Simulation summary

Q: What does PBE0@PBE give for BiSeCl (space group Pnma) (under an applied pressure of 1.5 GPa)?
A: The calculated smallest direct gap is 3.121 eV.

Task: estimate the WC result for a free-standing 2D crystal of ordered WSe₁.₅Te₀.₅ (uniaxial strain εyy = +2.25%, y in-plane and ⊥ shortest lattice vector).
Answer: calculated smallest direct gap 1.292 eV

Q: What does LAK give for Sc₂CO (space group R-3m) ((0001) biaxial strain, ε = +0.8%)?
A: The calculated smallest direct gap is 0.713 eV.

Q: What does GGA-PBEsol give for LaAlGa₂O₆ (space group R3) (lattice parameters set to InAlGa₂O₆ values)?
A: The calculated smallest direct gap is 3.609 eV.

Task: estimate the SCAN result for ScInGa₂O₆ (space group R3).
Answer: calculated smallest direct gap 3.494 eV

Q: What does HSE06@PBE give for MgSnO2 (space group P4mm)?
A: The calculated smallest direct gap is 2.928 eV.

Task: estimate the GGA-PBE result for Li₂CaGeO₄ (space group I-42m) (under biaxial strain of -1.5% in the (001) plane, other dimensions fixed).
Answer: calculated smallest direct gap 4.469 eV

Task: estimate the PBEsol0 result for ordered Sn₀.₅Si₀.₅C (space group P3m1) ((0001) biaxial strain, ε = -2.25%).
Answer: calculated smallest direct gap 4.556 eV